HSE06 run on monoclinic HfO2 in P21/c, monoclinic, (S_O–Nb_Hf) defect complex, charge -1, spin 1, on the O site with 3 Hf at a mean 2.08 Å, about C1 symmetry finished: net spin on all the Hf atoms = 0.12 electrons, net spin on all the Nb atoms = 1.44 electrons, net spin on all the O atoms = 0.39 electrons, net spin on all the S atoms = 0.05 electrons